First-principles data

Within DFT-r2SCAN, Ag3RbCs2P2 (space group R-3m, #166) is found to have an atomic volume of 31.3 Å^3/atom.